We ran DFT-PBE on a (010)-oriented surface of TaAl intermetallic (Cmmm) (6.3 Å film) and found that its nearest-neighbor distance averaged over all atoms is 2.799 Å, its slab thickness d between the centres of the outermost atoms is 4.210 Å and its closest atom–atom distance is 2.772 Å. We ran HSE06@PBE on the (11-20) surface of GeSi3 (R3m) (7.8 Å film, hydrogen-capped) and found that its calculated min. direct gap is 1.823 eV.